First-principles data

Formula  Space group  Case  Method  Result
rhombohedral B2PSb  No. 160  -  sX-LDA  calculated Eg 0.5 eV
orthorhombic Ti3MoIr2(100) slab  No. 65  t_film = 6.5 Å  GGA-PBEsol  surface energy 2.7 J/m^2